[r²SCAN] TiAl (space group P4/mmm), L10 structure, in uniaxial strain normal to (110), lateral lattice held (remark: past the first instability in r2SCAN): spacing of the Ti-Ti neighbours stretched most by the load at 12% strain in tension = 3.148 angstrom, spacing of the Ti-Ti neighbours stretched most by the load at 15% strain in tension = 3.233 angstrom, spacing of the Ti-Ti neighbours stretched most by the load at 18% strain in tension = 3.317 angstrom, spacing of the Ti-Ti neighbours stretched most by the load at 21% strain in tension = 3.401 angstrom, spacing of the Ti-Ti neighbours stretched most by the load at 24% strain in tension = 3.486 angstrom, spacing of the Ti-Ti neighbours stretched most by the load at 27% strain in tension = 3.570 angstrom
[r²SCAN] indium gallium oxide (amorphous, 1 In per 1 Ga), In atom (with a share of the trapped electrons; neighbours O at 2.09, 2.11, 2.16 and 2.56 Å; nearest metal In at 2.79 Å; 4.7 Å from the defect) at interstitial H (charge -1; as a hydroxyl; nearest metals Ga at 2.6 Å, In at 2.7 Å, In at 2.9 Å, In at 2.9 Å and Ga at 2.9 Å) (remark: such values missed their lab check, which had only other elements; a learned potential made the glass; metals trap two of the electrons, and in HSE06 such forms are almost never as stable as charge +1): ¹¹⁵In quadrupolar coupling constant C_Q = 135 MHz, ηQ = 0.43
[r²SCAN+rVV10 on r²SCAN geometries] an extra Pb atom in hydrogenated amorphous silicon nitride (SiN:H) with 20% H, charge +3, Fermi level at mid-gap, mean over cells' lowest sites (remark: not checked against measurements; the glass is a bond-switching model; charge or spin leaves the guest in some cells; the guest binds to a flaw of the glass in some cells): solution energy relative to bulk Pb = 4.61 eV, solution energy relative to a free Pb atom = 1.51 eV
[harmonic transition-state theory on optB88-vdW//rev-vdW-DF2] the reaction Al(CH3CH(CH2)CH3)3F* → Al(CH3CH(CH2)CH3)3* + F* on Al-terminated RuAl(100) (remark: the same calculation in rev-vdW-DF2 missed its lab check on barriers; only an estimate, as no saddle converged): log10 of the reverse rate constant in s⁻¹ at 300 °C, per site at unit coverages = 2.3